Computed values

Within r2SCAN+rVV10, an unsupported 6-cation-layer (011) slab cleaved from ferroelectric o-ZrO2 (Pca21) (polar axis [001], coverage of 3 H2O per 38 Å² on each face, with 1 H⁺ per 38 Å² shifted from the positive face to the negative face) (remark: not checked against measurements) is found to have a change from the bulk in the spacing between cation layers 1 and 2 (counted from the polarization's positive face) of -7.0 %, a change from the bulk in the spacing between cation layers 2 and 3 (counted from the polarization's positive face) of 3.2 %, a change from the bulk in the spacing between cation layers 3 and 4 (counted from the polarization's positive face) of -1.1 %, a change from the bulk in the spacing between cation layers 4 and 5 (counted from the polarization's positive face) of 1.1 % and a change from the bulk in the spacing between cation layers 5 and 6 (counted from the polarization's positive face) of -4.3 %.
a free-standing (111) film of 5 cation layers cut from polar orthorhombic (Pca21) Hf0.5Zr0.5O2 (polar axis c, Hf and Zr in alternate planes, with 1 × (F⁻ added on the positive face and H⁺ added on the negative face) per 45 Å² cell) was studied in r2SCAN+rVV10 (remark: not checked against measurements), where its change from the bulk in the spacing between cation layers 1 and 2 (counted from the polarization's positive face) equals 0.2 %, its change from the bulk in the spacing between cation layers 2 and 3 (counted from the polarization's positive face) equals -0.2 %, its change from the bulk in the spacing between cation layers 3 and 4 (counted from the polarization's positive face) equals 0.1 % and its change from the bulk in the spacing between cation layers 4 and 5 (counted from the polarization's positive face) equals -0.4 %.
a free-standing (001) film of 6 cation layers cut from polar orthorhombic (Pca21) HfO2 (polar axis c, with 1 × (O replaced by N on the positive face and H⁺ added on the negative face) per 26 Å² cell) was studied in r2SCAN+rVV10 (remark: not checked against measurements), where its change from the bulk in the spacing between cation layers 1 and 2 (counted from the polarization's positive face) equals -11.5 %, its change from the bulk in the spacing between cation layers 2 and 3 (counted from the polarization's positive face) equals 1.0 %, its change from the bulk in the spacing between cation layers 3 and 4 (counted from the polarization's positive face) equals -1.0 %, its change from the bulk in the spacing between cation layers 4 and 5 (counted from the polarization's positive face) equals 0.4 % and its change from the bulk in the spacing between cation layers 5 and 6 (counted from the polarization's positive face) equals -1.3 %.